First-principles data

compound & system & functional & remark & formation plus migration energy for long-range diffusion, from the lowest-energy site, charge state +1 [eV] \\
\hline
H_i in a-In-W-O (In:W = 5:1) & structure 1, 165 atoms per cell, E$_{F}$ = E$_{C}$, μ = ½E(H$_{2}$) & r2SCAN & a learned potential made the glass; the activation energy is too high, to judge by measurements on In-Ga-Zn oxides & 0.26 \\
H_i in a-Sn-Zn-O (Sn:Zn = 1:2) & averaged across samples, E$_{F}$ at the CBM, relative to half the H$_{2}$ energy & HSE06 (relaxed in HSE06) & a learned potential made the glass; the activation energy is too high, to judge by measurements on In-Ga-Zn oxides & 0.20 \\